First-principles data

When IrNi7GeSi7 [Pm] is calculated with DFT-PBEsol, the DOS within ~0.4 eV of EF is 0.279 states/eV per atom.

We ran GAM on hexagonal Sr-Zn compound SrZn2 [P63/mmc] and found that its DOS within ~0.4 eV of EF is 0.548 states/eV per atom.

We ran DFT-HSE06 on a neutral native nitrogen interstitial (N_i) in monoclinic NbZr4CN4 [Cm] (30-atom supercell) and found that its DOS within ~0.4 eV of EF is 0.257 states/eV per atom.

We ran DFT (LDA) on zinc-site mercury (Hg_Zn) in rhombohedral Mg-Zn compound Mg5Zn [R32] (1 out of 8) (remark: doubtful) and found that its DOS within ~0.4 eV of EF is 0.337 states/eV per atom.

When tetragonal CuYBC [P4/nmm] is calculated with DFT-PBEsol, the DOS within ~0.4 eV of EF is 0.281 states/eV per atom.

We ran DFT-PBEsol on platinum-site palladium (Pd_Pt) in orthorhombic ScPtGe (scandium platinum germanide) [Pnma] (1 out of 8) and found that its DOS within ~0.4 eV of EF is 0.434 states/eV per atom.

We ran DFT-PBEsol on hexagonal UPt4B (uranium platinum boride) [P6/mmm] and found that its DOS within ~0.4 eV of EF is 1.428 states/eV per atom, its spin polarisation near the Fermi level is 75.04 % and its largest atomic spin magnetic moment is 2.056 Bohr magnetons.

When carbon-site boron (B_C) (site 2 of 8) in trigonal MoSi7C8 [P3m1] (4.17% B doping) is calculated with DFT (LDA), the DOS within ~0.4 eV of EF is 0.167 states/eV per atom.